DFT results

[PBEsol] AlB2-type ScB₂ (P6/mmm, no. 191): resistivity times mean free path, ρλ (along c) = 10.86 10⁻¹⁶ Ω m²